Within DFT (PBEsol), Ca-doped rock-salt MgO (1 Ca replacing Mg in 16 formula units) (stress-free) (remark: not checked against measurements) is found to have an energy relative to 0.937 rock-salt MgO + 0.063 rock-salt CaO of 52.1 meV per formula unit.